Simulation summary

When a pair made of Hf substituting for Al and the O self-interstitial in sapphire (alumina) (energetically preferred configuration in each charge state) is calculated with DFT-r2SCAN (remark: not checked against measurements), the relaxation volume in charge state +2 with the Fermi level at the valence band maximum is 20.0 Å3 and the ΔV_rel (q = +2, E_F = E_C) is 35.9 Å3. We ran DFT-r2SCAN on a pair made of As substituting for Si and the C self-interstitial in 4H-silicon carbide [P6_3mc] (energetically preferred configuration in each charge state) (remark: the spin is unsure; the pair may not be bound; not checked against measurements) and found that its relaxation volume in charge state +1 with the Fermi level at the valence band maximum is 15.5 Å3, its ΔV_rel (q = +1, E_F = E_C) is 15.9 Å3, its slope of defect formation energy vs. (001) biaxial tensile strain, charge state +1, Fermi level at VBM is -456 meV/%, its strain sensitivity of the defect formation energy under [100] uniaxial tensile stress, signed minimum over orientations (q = +1, Fermi level at VBM) is -234 meV/% and its strain coefficient of the formation energy (tension positive) for uniaxial loading along [100] with free lateral relaxation, most positive over orientations, charge +1, Fermi level at E_V is -79 meV/%.